formula	space group	system	functional	remark	result
orthorhombic perovskite strontium hafnium oxide	#62	substitutional N on the O site, site 8d at 0.22 0.54 0.72, in the growth that favours it most	r2SCAN with HSE06 band edges	further charges may be stable	formation energy with Fermi level at valence band top (charge +1) 0.40 eV; formation energy with Fermi level at valence band top (charge 0) 2.04 eV
Bi2O6PdZr	#5	substitutional Sn on the Bi site, in the growth that favours it most	r2SCAN with HSE06 band edges	further charges may be stable	formation energy with Fermi level at valence band top (charge +1) 0.43 eV
Ca2O3Zn	#36	substitutional Cl on the O site, site 8b at 0.15 0.18 0.51, in the growth that favours it most	r2SCAN with HSE06 band edges	further charges may be stable	formation energy with Fermi level at valence band top (charge +1) -1.27 eV
hexagonal antiperovskite Ba3NSb	-	substitutional Tm on the Ba site, in the growth that favours it most	r2SCAN+rVV10 with HSE06 band edges	further charges may be stable	formation energy with Fermi level at valence band top (charge +1) 0.72 eV
NOSe2Tb3	#12	substitutional C on the O site, in the growth that favours it most	r2SCAN with HSE06 band edges	further charges may be stable	formation energy with Fermi level at valence band top (charge +4) -2.29 eV; formation energy with Fermi level at valence band top (charge +3) -0.63 eV
columbite-type magnesium metavanadate	#60	substitutional Si on the vanadium site, in the growth that favours it most	r2SCAN with HSE06 band edges	further charges may be stable	formation energy with Fermi level at valence band top (charge 0) 2.66 eV; formation energy with Fermi level at valence band top (charge -1) 4.03 eV
Bi7Nb3O18	#1	Nb vacancy defect, site 1a at 0.43 0.96 0.41, in the growth that favours it most	r2SCAN with HSE06 band edges	further charges may be stable	formation energy with Fermi level at valence band top (charge -1) 6.26 eV; formation energy with Fermi level at valence band top (charge -2) 7.69 eV; formation energy with Fermi level at valence band top (charge -3) 9.00 eV; formation energy with Fermi level at valence band top (charge -4) 10.23 eV; formation energy with Fermi level at valence band top (charge -5) 11.01 eV
Sr2TiO3F2	P4/nmm	Al on Ti's site, in the growth that favours it most	r2SCAN with HSE06 band edges	further charges may be stable	formation energy with Fermi level at valence band top (charge 0) 1.25 eV
MgZn2N2	P-3m1	Fe on Mg's site, in equilibrium with the phases into which the crystal would decompose	r2SCAN with HSE06 band edges	further charges may be stable	formation energy with Fermi level at valence band top (charge +1) 0.20 eV
BaSnF6	R-3	Sb on Sn's site, in the growth that favours it most	r2SCAN with HSE06 band edges	-	formation energy with Fermi level at valence band top (charge 0) 1.10 eV
AgZnAsO4	I-4	Mn on Zn's site, in equilibrium with the phases into which the crystal would decompose	r2SCAN with HSE06 band edges	-	formation energy with Fermi level at valence band top (charge +1) -0.04 eV; formation energy with Fermi level at valence band top (charge 0) 0.95 eV
ScVO4	Cmcm	Si on V's site, in the growth that favours it most	r2SCAN with HSE06 band edges	further charges may be stable	formation energy with Fermi level at valence band top (charge 0) 2.33 eV; formation energy with Fermi level at valence band top (charge -1) 3.71 eV
MgCdO2	Cm	Mg on Cd's site, site 2a at 0.75 0 0.23, in the growth that favours it most	r2SCAN with HSE06 band edges	-	formation energy with Fermi level at valence band top (charge 0) 0.20 eV
Ca2O8Ti3	#12	interstitial Ca, in the growth that favours it most	r2SCAN with HSE06 band edges	further charges may be stable	formation energy with Fermi level at valence band top (charge +1) -1.38 eV
CsNaO3Ti	#63	Cs antisite on the Na site, in the growth that favours it most	r2SCAN with HSE06 band edges	-	formation energy with Fermi level at valence band top (charge +1) 0.66 eV
Cd2MgO4Zn	#74	substitutional Al on the Zn site, in the growth that favours it most	r2SCAN with HSE06 band edges	further charges may be stable	formation energy with Fermi level at valence band top (charge 0) 0.34 eV
strontium magnesium molybdenum oxide	#87	Sr antisite on the Mg site, in the growth that favours it most	r2SCAN with HSE06 band edges	-	formation energy with Fermi level at valence band top (charge +1) 1.13 eV; formation energy with Fermi level at valence band top (charge 0) 2.12 eV
B-ditantalum pentoxide	-	substitutional Nb on the Ta site, in the growth that favours it most	r2SCAN with HSE06 band edges	further charges may be stable	formation energy with Fermi level at valence band top (charge 0) 0.11 eV; formation energy with Fermi level at valence band top (charge -1) 4.41 eV; formation energy with Fermi level at valence band top (charge -2) 9.24 eV
SbO(AsO4)	P212121	Sb on As's site, in the growth that favours it most	r2SCAN with HSE06 band edges	-	formation energy with Fermi level at valence band top (charge +1) -0.05 eV; formation energy with Fermi level at valence band top (charge 0) 0.95 eV
Ba5V3O12F	P63/m	Pm on Ba's site, site 4f at 1/3 2/3 0.0, in the growth that favours it most	r2SCAN with HSE06 band edges	further charges may be stable	formation energy with Fermi level at valence band top (charge +1) -3.51 eV; formation energy with Fermi level at valence band top (charge 0) 1.35 eV
Ba2Hf3O8	#12	Ba antisite on the Hf site, site 4h at 0 0.26 0.5, in the growth that favours it most	r2SCAN with HSE06 band edges	-	formation energy with Fermi level at valence band top (charge -1) 5.87 eV; formation energy with Fermi level at valence band top (charge -2) 7.54 eV
octalithium plumbate	#148	interstitial O, in the growth that favours it most	r2SCAN with HSE06 band edges	-	formation energy with Fermi level at valence band top (charge +2) 0.66 eV
monoclinic hafnium(IV) oxide	-	substitutional Ta on the Hf site, in the growth that favours it most	r2SCAN with HSE06 band edges	-	formation energy with Fermi level at valence band top (charge +1) -3.82 eV; formation energy with Fermi level at valence band top (charge 0) 0.73 eV; formation energy with Fermi level at valence band top (charge -1) 5.75 eV; formation energy with Fermi level at valence band top (charge -2) 11.42 eV; formation energy with Fermi level at valence band top (charge -3) 17.29 eV
alpha-divanadium pentoxide	-	substitutional Co on the vanadium site, in the growth that favours it most	r2SCAN+rVV10 with HSE06 band edges	-	formation energy with Fermi level at valence band top (charge +1) 1.61 eV; formation energy with Fermi level at valence band top (charge 0) 2.88 eV; formation energy with Fermi level at valence band top (charge -1) 5.11 eV; formation energy with Fermi level at valence band top (charge -2) 7.64 eV
titanium(IV) oxide(B)	#12	substitutional Si on the Ti site, site 4i at 0.19 0 0.78, in the growth that favours it most	r2SCAN with HSE06 band edges	-	formation energy with Fermi level at valence band top (charge +1) 0.19 eV; formation energy with Fermi level at valence band top (charge 0) 1.14 eV
GaAlSb2	P-4m2	interstitial Al, in the growth that favours it most	r2SCAN+rVV10 with HSE06 band edges	further charges may be stable	formation energy with Fermi level at valence band top (charge +2) 1.89 eV; formation energy with Fermi level at valence band top (charge +1) 0.97 eV; formation energy with Fermi level at valence band top (charge 0) 2.06 eV
tetragonal scheelite bismuth vanadium tetraoxide	#88	substitutional Cr on the vanadium site, in the growth that favours it most	r2SCAN with HSE06 band edges	further charges may be stable	formation energy with Fermi level at valence band top (charge +1) -1.50 eV; formation energy with Fermi level at valence band top (charge 0) 0.46 eV; formation energy with Fermi level at valence band top (charge -1) 2.41 eV
bismuth tungsten oxide	#29	substitutional Cr on the W site, in the growth that favours it most	r2SCAN with HSE06 band edges	-	formation energy with Fermi level at valence band top (charge 0) 1.11 eV; formation energy with Fermi level at valence band top (charge -1) 3.04 eV; formation energy with Fermi level at valence band top (charge -2) 5.06 eV; formation energy with Fermi level at valence band top (charge -3) 7.16 eV; formation energy with Fermi level at valence band top (charge -4) 10.32 eV
CuAu-ordered In0.5Ga0.5P	-	substitutional Ce on the In site, in the growth that favours it most	r2SCAN with HSE06 band edges	further charges may be stable	formation energy with Fermi level at valence band top (charge +1) 2.18 eV; formation energy with Fermi level at valence band top (charge 0) 2.46 eV
BaGa2Ge2O8	#14	substitutional Al on the Ge site, site 4e at 0.06 0.08 0.74, in the growth that favours it most	r2SCAN with HSE06 band edges	further charges may be stable	formation energy with Fermi level at valence band top (charge 0) 1.77 eV; formation energy with Fermi level at valence band top (charge -1) 3.86 eV
NbSbO4	Pna21	interstitial O, in the growth that favours it most	r2SCAN with HSE06 band edges	further charges may be stable	formation energy with Fermi level at valence band top (charge +2) 0.21 eV; formation energy with Fermi level at valence band top (charge +1) 1.32 eV
coesite (SiO2)	C2/c	interstitial Cu, in the growth that favours it most	r2SCAN with HSE06 band edges	further charges may be stable	formation energy with Fermi level at valence band top (charge +3) -1.38 eV